Computed values

crystal, symmetry, system, functional, remark, surface energy [J/m²]
(001) HfN6Re2W surface, "C2221, #20", -, DFT (r2SCAN), may be polar, 3.2
Na2NiF4, Pbam, (110) surface, DFT (r2SCAN), -, 0.7
(0001) Sn2Te3 surface, "R-3m, #166", -, r2SCAN+rVV10, -, 0.2
(100) Ag2AuTaTe4 surface, "P-42m, #111", -, r2SCAN+rVV10, may be polar, 0.5
(112) GaHf2O8Ta surface, "I-42m, #121", -, DFT (PBEsol), -, 1.2
ZnBe3Se4, I-42m, (102) surface, r2SCAN+rVV10, -, 0.7
(107) Al2Ge7Se surface, "I-4m2, #119", -, r2SCAN+rVV10, -, 1.1
NbGe2, Fddd, (111) surface, DFT (r2SCAN), -, 1.2
Na4ZnO3, Cc, (31-4) surface, DFT (r2SCAN), may be polar, 0.7
(021) CuS3TiTl surface, "Cmcm, #63", -, DFT (r2SCAN), -, 0.3
(116) Ga3Mo2Ta7 surface, "P42/mmc, #131", -, DFT (r2SCAN), -, 2.3
(010) F6GeTi surface, "Cc, #9", -, DFT (r2SCAN), -, 0.1
(031) CaGa2N2 surface, "Pnnm, #58", -, DFT (r2SCAN), -, 1.3
(11-24) MnRhSn surface, "P63/mmc, #194", -, DFT (r2SCAN), -, 1.2
(312) Be2Te3Zn surface, "Imm2, #44", -, DFT (r2SCAN), -, 0.4
(0001) Co4Cr2O9 surface, "P321, #150", -, DFT (r2SCAN), -, 1.8